DFT results

crystal, symmetry, case, theory, computed band-gap energy [eV]
In2SnI4, C2/m, at 1 GPa, r2SCAN, 1.01